Computed values

r²SCAN+rVV10 gives VS₂ (vanadium disulfide) in P6₃mc a net magnetic moment μ of 0.33 μB per atom.
GGA-PBEsol predicts that ZrRhCo₄ in F4̄3m has a net magnetic moment μ of 1.04 μB per atom.
r2SCAN meta-GGA gives NbFeNiGa in I4̄m2 a net magnetic moment μ of 0.50 μB per atom.
rSCAN gives CdRhNiHg in F4̄3m (cell parameters taken from CdRhNiIn) a net magnetic moment μ of 0.00 μB per atom.
SCAN predicts that Fe3PdC in Pm-3m has a net magnetic moment μ of 1.74 μB per atom.
HSE06 hybrid DFT predicts that Ba₄FeCoO₆ in C2/m has a net magnetic moment μ of 0.42 μB per atom.
r²SCAN+rVV10 gives Mn₂Ru₄Al₃In₃ in I4/mmm a net magnetic moment μ of 0.62 μB per atom.
TM predicts that Zr₂VAl₃ in R3̄m (+2.4% [0001] uniaxial strain) has a net magnetic moment μ of 0.14 μB per atom.